TiNiZnIn in F-43m was studied in DFT (r2SCAN), where its density of states at the Fermi energy equals 0.49 per eV per atom.